Computed values

optB86b-vdW on r2SCAN geometries gives vanadium diffusion by exchange with a vacancy in purple gold [No. 225] (substitutional on the Al site, paired with V_Al) (remark: the same calculation in r2SCAN missed its lab check) a diffusion activation energy at constant vacancy concentration of 0.86 eV.

r2SCAN+rVV10 gives the reaction O-H* + SnCl4 → O-SnCl3* + HCl (first ligand exchange) on OH-terminated amorphous InGaZnO4 (6.9 OH nm⁻²) (simulation cell of area 1.16 nm²) (remark: one patch of a glass that a learned potential made; other bonds change too) a reaction zero-point energy change ΔZPE (infinitely separated reactants to infinitely separated products) of -0.12 eV.

rev-vdW-DF2 predicts that HCOOH* → HCOO* + H* on Ru(0001) precovered with 5.9 CH3/nm² (A = 1.02 nm²) (remark: not checked against measurements) has an energy of reaction with all species adsorbed separately of -1.31 eV.

transition-state theory with Eckart tunneling on PBE0-D3(BJ)//ωB97X-D3(BJ) predicts that the gas-phase oxidative addition Ru(Me-amd)2(CO) + CH4 → RuH(Me-amd)2(CH3)(CO) (Me-amd: N,N'-dimethylacetamidinate) (remark: the same calculation in ωB97M-V missed its lab check on rates; one step's saddle wasn't found in DFT; may be far slower at low pressure) has a log10 of the bimolecular rate constant in cm³/(molecule·s) at 100 °C (high-pressure limit) of -29.4, a log10 of the bimolecular rate constant in cm³/(molecule·s) at 200 °C (high-pressure limit) of -26.0, a log10 of the bimolecular rate constant in cm³/(molecule·s) at 300 °C (high-pressure limit) of -23.7 and a log10 of the bimolecular rate constant in cm³/(molecule·s) at 400 °C (high-pressure limit) of -22.1.

LC-ωPBE-D3(BJ)/SMD//B3LYP-D4 predicts that the aqueous cleavage of the Si-Ge bond of SiH2-Ge on an edge of a ten-atom cage cut from silicon and capped with H, as on a (100) face, with Si elsewhere (a cluster model of SiGe) by water (3 further explicit waters, in pure water, direct path with no adduct) (remark: this method missed its lab check) has a ΔG(separated reactants → reactant complex) at 25 °C of 17.0 kJ mol⁻¹, a Gibbs energy of the first transition state relative to the separated reactants (Si-O forms, Si-Ge breaks and 2 H transfers, 25 °C) of 111.5 kJ/mol, a ΔG of the intermediate vs. separated reactants (bond broken, new group bound to the center, 25 °C) of 107.0 kJ mol⁻¹, a free energy at 25 °C of the second activated complex (2 hydrogen transfers) relative to the sum of the individual reactant free energies of 109.6 kJ mol⁻¹ and a relative free energy of the product complex (PC) at 25 °C, with the sum of the isolated reactants set to zero of -2.9 kJ mol⁻¹.

HSE06-D3(BJ)//r2SCAN+rVV10 gives the etch step (*Ge)2(*GeH)GeCl + HCl(g) → (*Ge)(*GeH)GeCl2 + *GeH (HCl breaking the Ge-Ge back bond) on (2×1)-reconstructed Ge(100) surface with each dimer atom capped by a single H (in-plane cell area of 1.28 nm²) (remark: its k-points omit Γ, so the gap may be too wide) a calculated E_gap (thin slab, incl. surface states, before reaction) of 1.76 eV, a highest occupied level of the slab relative to the vacuum level before reaction of -5.42 eV, a LUMO level of the slab before the etch step (E_vac = 0) of -3.66 eV, a calculated thin-slab energy gap at the reaction saddle point, taking surface states into account of 1.70 eV and a calculated thin-slab band gap including surface states with the products adsorbed of 1.76 eV.

DD-PBE0 on HSE06 geometries gives a complex of a substitutional niobium impurity at the hafnium site and a substitutional scandium impurity at the hafnium site in monoclinic hafnium dioxide (charge +1, spin 1/2, about C1 symmetry, nucleus: Nb with 7 O at 1.88 to 2.28 Å, part of the defect, 4.27 Å from the atom with the most spin) (remark: not checked against measurements) a CQ(⁹³Nb) of -55.7 MHz.

RPBE predicts that a 2-atom iron cluster on oxygen-covered W(110) (1/2 monolayer, three-fold hollows, 2×1) (lowest-energy configuration found, surface reaction allowed) (remark: the same calculation in r2SCAN+rVV10 missed its lab check; it reacts with the surface, and a lower structure may well be missing) has a cluster binding energy per atom vs. separated adatoms on the surface (positive = bound) of 0.17 eV, an E_form per atom (vs. bulk metal) of 1.14 eV and an average energy per atom needed to remove all atoms of the cluster from the surface to vacuum as free atoms of 3.13 eV.

G0W0@ωB97X-D3(BJ)//ωB97X-D3(BJ) predicts that gaseous SnH2(CF3) (name: dihydrido(trifluoromethyl)tin) (remark: not checked against measurements) has a binding energy of the occupied level numbered 13 from the HOMO, degenerate sets counted once of 19.8 eV, a binding energy of the occupied level numbered 14 from the HOMO, degenerate sets counted once of 23.1 eV, a binding energy of the occupied level numbered 15 from the HOMO, degenerate sets counted once of 37.8 eV and a binding energy of the occupied level numbered 16 from the HOMO, degenerate sets counted once of 40.3 eV.

HSE06 on r2SCAN geometries predicts that an H atom (neighbours Zn at 1.60 Å (which has 2 O), Zn at 1.79 Å (4 O), Zn at 2.22 Å (3 O); nearest O at 2.30 and 2.31 Å) at an O vacancy with one H 2.3 Å away (charge -1; as H on metal; the missing O was bonded to 1 In and 4 Zn; the metals nearest to the vacant site are Zn at 1.5 Å, Zn at 1.7 Å, Zn at 2.0 Å, Zn at 2.4 Å and In at 2.4 Å) in a-In-Zn-O (cation ratio In:Zn = 1:5) (remark: such values missed their lab check, which had only other elements; a learned potential made the glass; it may ionize in a larger cell; metals trap two of the electrons, and in HSE06 such forms are almost never as stable as charge +1) has a ²H C_Q of 0.054 MHz and a quadrupolar asymmetry parameter ηQ of 0.46.

LAK on r2SCAN geometries predicts that AlAs (space group F-43m) doped with Mg to 1.4×10²¹ cm⁻³ (6.25% substitution of Al) (periodic dopants in charge state q = 0, undoped lattice parameters from r2SCAN, w/o SOC) (remark: the same calculation in HSE06 missed its lab check) has a calculated dopant-induced band-gap change ΔEg between host-derived band edges of -0.028 eV.

DD-PBE0 on HSE06 geometries gives a substitutional silver impurity at the zirconium site in monoclinic zirconium oxide (charge 0, spin 1/2, about C1 symmetry, nucleus: Zr with 7 O at 2.06 to 2.25 Å, 4.76 Å from the atom with the most spin) (remark: a lower, rearranged state exists; the isotropic part is numerically unsure by about 3 MHz; the isotropic part lacks core polarization) a ⁹¹Zr isotropic hyperfine coupling constant of -3.49 MHz.

PBEsol gives Mg diffusion along the Σ5 (210)[001] symmetric tilt grain boundary in fcc Al (remark: the same calculation in r2SCAN missed its lab check) a [001] diffusion activation energy, migration plus any defect formation of 1.02 eV, a [1-20] diffusion activation energy, migration plus any defect formation of 1.19 eV, an activation energy in the easiest direction minus the bulk value of -0.31 eV and a difference between grain-boundary and bulk activation energies plus segregation energy (lowest-barrier direction) of -0.65 eV.

PBEsol ΔSCF on r2SCAN+rVV10 geometries gives a surface F atom (bonded to Si, and to Al of the adsorbate; 0.1 Å above the adsorbate-free surface's top heavy atom) beside intact adsorbed AlMe3 on (2×1)-reconstructed Si(100) surface with each dimer atom capped by one F (surface coverage 0.85 nm⁻²) (remark: its lab check passed, but had no case like this; at best metastable, as a reacted form is lower) a binding energy Eb of the fluorine 1s level with respect to the vacuum level of the surface without adsorbates (calibrated to one measured line) of 692.42 eV.

TASK predicts that V_Si near the SiO2/4H-SiC(1-100) interface (4H-SiC, 1.0 Å in from interface 1, bonding 3 C + 1 O) (remark: one site in one model; shallow levels aren't counted; the defect moves or rebonds away from this site; includes a wider rearrangement of the stack) has a stable charge state at the VBM of 4H-SiC of 2 e and a stable defect charge in the n-type limit (EF = E_CBM) of 4H-SiC of -1 e.

r2SCAN+rVV10 gives the reaction Si2H6(g) → SiH3* + SiH3* (dissociative adsorption; SiH3 goes to the Ga atom and SiH3 to the As atom) at two bonded surface atoms (bare Ga and bare As) on adsorbate-free GaAs(111)A in its (2×2) phase (surface supercell of 1.66 nm²) (remark: not checked against measurements) an adsorption energy prior to reaction, negative for binding of -0.39 eV and a reaction energy relative to the separated reactants of -0.33 eV.

r2SCAN with semicore states gives an O atom (bonded to 2 Ga and 1 Zn at 1.84 to 2.01 Å) in a-Ga-Zn-O (cation ratio Ga:Zn = 5:1) (quenched sample no. 5, free of defects) (remark: such values missed their lab check; a learned potential made the glass) a ¹⁷O QCC (C_Q) of 5.58 MHz.

r2SCAN+rVV10 predicts that the reaction Zn-O + NH3 → Zn-NH2 + H-O of one molecule with one Zn-O bond in amorphous Zn2SiO4 (at one 3.35 Å bond picked for a low transition state, with the attacked Zn bonded to 3 O, and the leaving O to 1 Si and 2 Zn at angles of 65°, 113° and 139° to the bond, in the product) (remark: a learned potential made the glass; other bonds change too; the attacked bond doesn't fully break) has a d(Zn–O) between the attacked and leaving atoms of 3.05 Å, a Zn···N separation of the attacked centre and the guest molecule's N of 1.96 Å, a N(molecule)–H(transferred) distance of 2.64 Å and a separation between the departing oxygen and the hydrogen being transferred of 1.03 Å.

rev-vdW-DF2 predicts that bond cleavage in CHOH* yielding CH* and OH* on the Sc/Si-terminated (010) facet of ScSi (axes chosen so that c < a < b) (remark: this method missed its lab check) has an activation energy (Ea) relative to the adsorbed reactant state of 0.12 eV.

RPBE//rev-vdW-DF2 predicts that dissociation of adsorbed SiF4 into adsorbed SiF3 and adsorbed F on Si-terminated MnP-type RhSi(011) (axes b < a < c) precovered with 15.2 Si atoms/nm² (A = 1.58 nm²) (remark: it binds differently on the clean surface) has a ΔEa,app (covered − clean), with gas-phase reference states of -0.04 eV.

LAK on r2SCAN geometries predicts that P-4m2 GaAlAs2 with 3.4×10²⁰ Cd atoms/cm³ occupying 3.12% of the Ga positions (chemically ordered alloy, periodic neutral impurities, r2SCAN lattice of the undoped host, spin-orbit coupling neglected) (remark: not checked against measurements) has a folding-corrected band slope dE/dk at the Fermi surface relative to the undoped band's of 0.88, a Fermi-surface spectral weight of the unfolded band of 75 %, a cadmium admixture in the band at the Fermi energy of 4.7 % and a fraction of the band on the replaced host atom prior to doping, at the Fermi surface of 0.5 %.

transition-state theory with Eckart tunneling on ωB97M-V//ωB97X-D3(BJ) (ωB97X-V for some structures) gives the metathesis reaction W(CH3)6 + AlH3 → WH(CH3)5 + AlH2(CH3) in the gas phase (remark: not checked against measurements; overstated, as the saddle lies below the reactants) a log10 of the bimolecular rate constant in cm³/(molecule·s) at 100 °C (high-pressure limit) of -11.3, a log10 of the bimolecular rate constant in cm³/(molecule·s) at 200 °C (high-pressure limit) of -11.7, a log10 of the bimolecular rate constant in cm³/(molecule·s) at 300 °C (high-pressure limit) of -12.0 and a log10 of the bimolecular rate constant in cm³/(molecule·s) at 400 °C (high-pressure limit) of -12.2.

HSE06 predicts that a complex of a substitutional hafnium impurity at the lanthanum site and an oxygen interstitial in hexagonal lanthanum(III) oxide (charge 0, spin 1/2, about Cs symmetry, nucleus: La with 8 O at 2.38 to 2.97 Å, 2.97 Å from the atom with the most spin, mean of 2 alike) (remark: this charge is never the stable one; the isotropic part lacks core polarization) has an isotropic hyperfine constant a_iso of ¹³⁹La of -18.9 MHz and an anisotropic ¹³⁹La hyperfine coupling constant b (A∥ = a + 2b) of -1.34 MHz.

HSE06 predicts that a complex of a substitutional nitrogen impurity at the oxygen site and a substitutional nitrogen impurity at the oxygen site in θ-aluminium oxide [No. 12] (most favourable atomic arrangement for each defect charge) (remark: the pair may not be bound; not checked against measurements) has a trace of the relaxation volume tensor for q = -2, EF at the VBM of 7.8 Å^3, a defect relaxation volume in charge state -2 at EF = E_CBM of -6.8 Å^3, a dE_f/dε_∥ ((001) biaxial strain, tension positive, charge state -2, EF = E_VBM) of -165 meV/% and a strain derivative of the defect formation energy under uniaxial tension along [100], charge state -2, Fermi level at the VBM of -53 meV/%.

DD-r2SCAN predicts that a complex of a substitutional calcium impurity at the gallium site and a gallium vacancy in hexagonal gallium(III) nitride (spin magnetic moments of 1 and 0 μB in charge states +1 and 0, respectively) (remark: the same atoms are lower as another defect; such values missed their lab check) has an energy released on relaxing charge state +1 from the equilibrium geometry of charge state 0 to its own of 0.62 eV, an electron–phonon coupling strength (Huang–Rhys factor) in charge state +1, from the geometry of charge state 0 of 17, an effective vibrational energy ħΩ of the charge +1 state along the +1/0 configuration coordinate of 32 meV, an energy released on relaxing charge state 0 from the equilibrium geometry of charge state +1 to its own of 0.72 eV, an electron–phonon coupling strength (Huang–Rhys factor) in charge state 0, from the geometry of charge state +1 of 19 and an effective vibrational energy ħΩ of the charge 0 state along the +1/0 configuration coordinate of 33 meV.

PBEsol on HSE06+D3(BJ) geometries predicts that an O vacancy (charge +2; 2.1 Å into the amorphous HfO2 from the interface; nearest its centre are O at 1.9 Å, O at 2.4 Å and Hf at 2.4 Å) in a stack of amorphous HfO2 on single-layer WS2 (remark: atoms' shifts narrowly missed their lab check; one small model of the interface; includes a wider rearrangement of the stack) has a S 2p ΔBE due to the defect (initial state, single atom, r = 3.7 Å from the defect centre) of 0.17 eV, a Hf 4f ΔBE due to the defect (initial state, single atom, r = 3.8 Å from the defect centre) of 0.49 eV, a defect-induced ΔEB(O 1s) (initial state, one atom 4.0 Å from the defect center, lower of 2 distinct values there) of 0.29 eV, an initial-state O 1s core-electron binding energy shift (ΔCEBE) induced by the defect on one atom lying 4.0 Å from its centre, the higher in value of 2 classes at that radius of 0.88 eV and a Hf 4f ΔBE due to the defect (initial state, single atom, r = 4.1 Å from the defect centre) of 0.56 eV.

HSE06 ΔSCF on r2SCAN geometries gives an In atom (with a share of the trapped electrons; neighbours O at 2.16, 2.20, 2.21 and 2.22 Å; nearest metal In at 2.88 Å; 1.73 Å from the defect) at an O vacancy (charge 0; the missing O was bonded to 3 In; nearest metals In at 1.6 Å, In at 1.7 Å, In at 2.0 Å and In at 3.8 Å) in a-In-Zn-O (cation ratio In:Zn = 5:1) (remark: not checked against measurements; a learned potential made the glass) a ΔEB(In 3d) with respect to the pristine-film In average of 0.40 eV.

ωB97X-D3(BJ) (ωB97X-V for some structures) predicts that the pre-reaction complex of the gas-phase silylation ReCl5 + SiH2Cl2 → Re(SiHCl2)Cl4 + HCl (on the triplet surface) has a ΔS(298 K, 1 bar) relative to separated reactants of -135.9 J/(mol K).

binary-encounter-Bethe (BEB) theory on G0W0 levels//ωB97X-D3(BJ) predicts that gaseous SeMe(SH) (name: methyl(sulfanyl)selenium) (remark: not checked against measurements) has an electron impact energy at maximum σ_ion of 61 eV.

DD-PBE0 on HSE06 geometries gives Pb on Si's site in α-quartz SiO2 [P3221] (charge -1, spin 1/2, about C1 symmetry, nucleus: O with 1 Si at 1.58 Å and 1 Pb at 2.13 Å, 2.13 Å from the atom with the most spin) (remark: the sign means little, as η is near 1) a quadrupolar coupling constant χ of oxygen-17 of 4.22 MHz.

RPBE gives a single Co adatom on Nb(100) (remark: the same calculation in r2SCAN+rVV10 missed its lab check on metal adatoms) a ΔE_ads from the free atom (negative = exothermic) of -4.617 eV.

transition-state theory on r2SCAN+rVV10 predicts that a single Ag adatom on monolayer WS2 under 3% of biaxial tension (remark: this method missed its lab check on barriers; only a scale, as the barrier is under 3 kT) has a jump rate per path along the easiest diffusion direction at 25 °C of 7.1e+10 s⁻¹, a jump rate per path along the easiest diffusion direction at 100 °C of 1.2e+11 s⁻¹, a jump rate per path along the easiest diffusion direction at 250 °C of 2.1e+11 s⁻¹ and a jump rate per path along the easiest diffusion direction at 400 °C of 2.8e+11 s⁻¹.